Calculated properties

NiRb2Cl5 (I4mm), (100) surface plane, 7.0 Å thick film by DFT (PBEsol) => electron affinity 5.55 eV
Al3Cu2 (P-3m1), arsenic incorporated on the copper sublattice (As_Cu), 1 of 12 replaced by HSE06 hybrid DFT => density of states within about 0.4 eV of the Fermi level 0.231 states/eV per atom
Ni8Mo (I4/mmm) by EAM (force field) => volume 11.3 Å³/atom
Pb2MgSSe2 (Imm2), (100) surface plane, 4.1 Å thick film by r²SCAN+SOC (remark: doubtful: it includes the strain energy of another functional's geometry) => surface energy 0.26 J/m2
Co2NbMg (Fm-3m), (110) surface plane, 10.6 Å thick film by SevenNet-0 (machine-learned potential) => surface energy 1.38 J/m2
CaMgAgGa (F-43m) by PET-OMAD-S (machine-learned potential) => volume 20.7 Å³/atom
ZrPS (C2/m), selenium incorporated on the sulfur sublattice (Se_S), 1 of 10 replaced by DFT-LDA => density of states within about 0.4 eV of the Fermi level 0.199 states/eV per atom
V2W7 (P-3m1), (10-10) surface, 3.8 Å film by r2SCAN meta-GGA (remark: doubtful) => density of states within about 0.2 eV of the Fermi level 0.961 states/eV per atom
vanadium(III) oxyfluoride (Pnma) by PBEsol+DMFT => largest lasting moment of a d shell in the paramagnet 1.969 μB, largest instantaneous moment of a d shell 2.136 μB
dicopper tin trisulfide (Fdd2), (010) surface plane, 11.4 Å thick film by r2SCAN meta-GGA => surface energy 0.50 J/m2
Hf2TiNbN4 (I-4m2), (100) surface, 11.0 Å film by BEEF-vdW => work function 2.91 eV
H2VSeO5 (P-1), antimony incorporated on the selenium sublattice (Sb_Se), 1 of 4 replaced by HSE06+D3(BJ) (remark: doubtful) => computed widest gap near the Fermi level 1.440 eV
IrRh2Ni2Al5 (R3m), (11-20) surface, 6.2 Å film by r2SCAN meta-GGA => mean distance to the nearest neighbour 2.482 Å, distance between the film's outermost nuclei 4.352 Å, shortest distance between two atoms 2.404 Å
Zn4Cr, (110) slab, film thickness ~13 Å, {210}-oriented with respect to the parent cubic axes by r2SCAN meta-GGA => net magnetic moment 0.73 μB/atom
copper germanide (Pm-3m), (311) surface plane, 5.5 Å thick film by DFT-LDA => density of states within about 0.2 eV of the Fermi level 0.322 states/eV per atom
Sn2MgO3 (Pmmn), neutral native magnesium interstitial (Mg_i), 24-atom supercell, elemental reference states by DFT-LDA (remark: doubtful: it includes the strain energy of another functional's geometry) => formation energy -0.50 eV